Compound  Space group  Method  Result
GeSi2P4  P-42m  r2SCAN meta-GGA  n(Ge 4s) per atom summed over filled states 1.3; occupied Ge 4s band centre relative to E_F -9.81 eV; n(Ge 4p) per atom summed over filled states 2.5; n(Si 3p) per atom summed over filled states 2.5; n(P 3p) per atom summed over filled states 3.6; occupied P 3p band centre relative to E_F -3.59 eV
YSc3Cu8  No. 156  r2SCAN meta-GGA  G 43.8 GPa; Young's modulus 116 GPa; negative ratio of transverse to axial strain 0.32; density ρ 6.65 g/cm3; incompressibility K 110 GPa; universal anisotropy index A^U 0.08
Cs3Tl3CrBr8  C2/m  r2SCAN+U+rVV10  electron effective mass along [001] 1.7 m_e; m_e* (⊥ bc) 17 m_e; electron effective mass along b 25 m_e
Sr4GaRuO8  No. 65  r2SCAN meta-GGA  m*_DOS (electrons) 5.8 m_e; effective conduction band density of states (300 K) 3.5e+20 cm^-3; energy offset of the next same-spin conduction band 0.00 eV; effective mass of a hole (m*_h) 4.6 m_e; density-of-states mass m_d* for holes 7.8 m_e; effective valence band density of states (300 K) 5.5e+20 cm^-3
Fr2CoSe2  No. 72  r2SCAN+rVV10 shifted to the HSE06 gap  long-wavelength refractive index 2.09; ion-clamped dielectric constant 4.36; n(589 nm) 2.20; double refraction at long wavelengths 0.153; birefringence value (Δn) at λ = 589 nm 0.218; ν_d 11
Au2GaBi  No. 59  r2SCAN meta-GGA  ΔE_f -0.09 eV/atom
BaCu2Al9  No. 141  r2SCAN meta-GGA  B_0 77 GPa
La2PdPt3Sb4  No. 115  r2SCAN meta-GGA  volume 23.0 A^3/atom
Sc6FeSn2  No. 189  r2SCAN meta-GGA  3d-projected local density of states at the Fermi level per eV per scandium atom 0.29; 3d-projected local density of states at the Fermi level per eV per iron atom 0.17; 5s-projected local density of states at the Fermi level per eV per tin atom 0.003; 5p-projected local density of states at the Fermi level per eV per tin atom 0.16
Ba2Pd3PtGa4  No. 115  r2SCAN meta-GGA  volume 21.2 A^3/atom
Ca2Zn5Si3  No. 99  r2SCAN meta-GGA  interband ε_2 at 3 eV 22; interband ε_2 at 5 eV 7.6
BaPd2InSb  No. 129  r2SCAN+rVV10  electronic density of states at the Fermi level N(E_F) 0.35 per eV per atom
TiNbCuAu  No. 99  r2SCAN meta-GGA  electronic density of states at the Fermi level N(E_F) 0.59 per eV per atom
Na2CuAlP2  No. 72  r2SCAN meta-GGA  n(Cu 3d) per atom summed over filled states 9.8; band center ε_3d − E_VBM of occupied Cu states -2.63 eV; n(Al 3p) per atom summed over filled states 2.0; n(P 3p) per atom summed over filled states 4.4; band center ε_3p − E_VBM of occupied P states -3.02 eV
TiCuGe2  P4/nmm  r2SCAN meta-GGA  n(Ge 4p) per atom summed over filled states 3.0; occupied Ge 4p band centre relative to E_F -3.52 eV
Mn3P2  C2/m  r2SCAN meta-GGA  n(Mn 3d) per atom summed over filled states 5.7; occupied Mn 3d band centre relative to E_F -2.92 eV; n(P 3p) per atom summed over filled states 4.0; occupied P 3p band centre relative to E_F -4.65 eV
HfVMn4  R3m  r2SCAN meta-GGA  bare Drude plasma energy 3.47 eV; unscreened plasma energy (minimum over polarisation directions) 3.28 eV; lowest plasmon excitation energy 17.03 eV; solar absorptivity of the opaque material 43 %; luminous transmittance of a 10 nm thick film 18 %; spectral extent of optical hyperbolicity 0.00 eV
Ti3TeI4Br3  P3m1  r2SCAN+U+rVV10  average volume of titanium atoms by Bader partitioning 11.3 Å^3; average volume of tellurium atoms by Bader partitioning 41.9 Å^3; average volume of iodine atoms by Bader partitioning 42.3 Å^3; average volume of bromine atoms by Bader partitioning 36.3 Å^3
Zr3Sn2S8  C2/m  r2SCAN+rVV10 shifted to the HSE06 gap  refractive index at 589 nm for light polarized at 6° to a 3.95; index of refraction at 589 nm almost perpendicular to the ab-plane 3.68; refractive index along the b axis at 589 nm 3.74
Y3Au2Ge4  No. 12  r2SCAN meta-GGA  plasma frequency ω_p 3.11 eV; rms electron group velocity at E_F 4.43 ×10⁵ m/s; product of resistivity and mean free path 25.9 ×10⁻¹⁶ Ω m²; ω_p,min 2.65 eV; maximum plasma energy ħω_p 3.69 eV; ρλ product along the best axis 19.6 ×10⁻¹⁶ Ω m²
Ba3Y2O6  Pbam  r2SCAN meta-GGA  minimum yttrium–oxygen bond distance d_min 2.11 Å; minimum barium–oxygen bond distance d_min 2.57 Å
CrZn8  No. 139  r2SCAN meta-GGA  perceptual lightness L* 88; CIELAB a* -1; CIE 1976 b* coordinate 4; CIELAB chroma C* 4
NaSCN·2H2O  No. 2  r2SCAN+rVV10  E above hull 90 meV/atom; cohesive energy 4.00 eV/atom; density ρ 1.59 g/cm3
La2AuGaSe5  No. 36  r2SCAN+rVV10  ΔE_f -1.44 eV/atom